Computed values

When unstrained KTaO3 (perovskite, Pm-3m) is measured, the electron mass is 0.8 m_e (density-of-states, Seebeck coefficient). cubic perovskite KTO (+2% biaxial strain in the (110) plane, other dimensions held) was studied in DFT (PBEsol), where its m$_e$* equals 0.40 m_e.

NaLi2Rh3S6 (space group R-3) was studied in DFT (r2SCAN) (remark: doubtful), where its m$_e$* equals 0.61 m_e.

orthorhombic germyl chloride (space group #36) (+1% biaxial strain in the (001) plane) was studied in r²SCAN+D3(BJ), where its m$_e$* equals 0.57 m_e.

hexagonal CdPbSe$_2$ (space group #186) (-1.5% uniaxial strain along [11-20]) was studied in DFT (r2SCAN) (remark: doubtful), where its m$_e$* equals 0.29 m_e.

Within mBJ, tetragonal Al$_2$BeN$_4$Si (space group #121) is found to have a m$_e$* of 0.41 m_e.

Within DFT (PBEsol), rhombohedral BrCa$_4$HP$_2$ (space group #166) is found to have a m$_e$* of 0.62 m_e.

tetragonal ClFRb (space group #139) was studied in TM, where its m$_e$* equals 1.50 m_e.

Within r²SCAN+rVV10, tetragonal ordered In$_{0.5}$Al$_{0.5}$S (space group #122) is found to have a m$_e$* of 0.38 m_e.

Within TASK, rhombohedral CuLuO$_2$ (space group #166) is found to have a m$_e$* of 0.70 m_e.

rhombohedral Al$_4$As$_4$GaP (space group #160) (+2.25% shear strain between [1-100] and [11-20]) was studied in DFT (r2SCAN), where its m$_e$* equals 0.34 m_e.

Experiment gives As2Se3 (phase not stated) an electron mass of 0.36 m_e. As2Se3 (space group C2/m) was studied in GLLB-SC, where its m$_e$* equals 0.17 m_e.

Within hybrid DFT (HSE06), cubic K2TeBr6 (space group Fm-3m) (-3% uniaxial strain along [001], other dimensions held) is found to have a m$_e$* of 0.38 m_e.

orthorhombic Au$_2$Se$_4$SiZn (space group #31) (-1% uniaxial strain along [001]) was studied in DFT (PBEsol), where its m$_e$* equals 0.23 m_e.

Within DFT (PBEsol), cubic BaHfNaNbO$_6$ (space group #216) is found to have a m$_e$* of 0.49 m_e.

Within DFT (LDA), cubic F$_6$HgMgRb$_2$ (space group #225) is found to have a m$_e$* of 0.54 m_e.

In experiments on Cd2SnO4 (phase not stated), the electron mass is 0.25 m_e (film, degenerate n-type, highest value among samples, infrared plasma reflectivity). monoclinic cadmium orthostannate (space group #12) was studied in DFT (PBEsol), where its m$_e$* equals 0.22 m_e.

Within DFT (r2SCAN), SiGe (space group P-6m2) (+1.5% biaxial strain in the (10-10) plane) is found to have a m$_e$* of 0.34 m_e.

Within rev-vdW-DF2, AuS2Cl (space group C2221) (+1% uniaxial strain along [100]) (remark: doubtful: two programs disagree under rev-vdW-DF2) is found to have a m$_e$* of 0.50 m_e.

Within rVV10, C4H10 (space group P21/c) (at 1 GPa) (remark: doubtful) is found to have a m$_e$* of 1.75 m_e.

triclinic AuKO$_8$S$_2$ (space group #2) was studied in HLE16 (remark: doubtful), where its m$_e$* equals 7.52 m_e.

Within DFT (r2SCAN), tetragonal BrCl$_5$Cs$_2$Ge (space group #107) (-1.5% uniaxial strain along [001]) is found to have a m$_e$* of 0.61 m_e.

Within LMBJ, monoclinic CdKLiO$_2$ (space group #12) is found to have a m$_e$* of 0.58 m_e.

cubic AlFeMgNb (space group #216) was studied in hybrid DFT (HSE06), where its m$_e$* equals 0.33 m_e.

AsSeI (space group P-1) (on the lattice of AsSI) was studied in DFT (LDA), where its m$_e$* equals 0.30 m_e.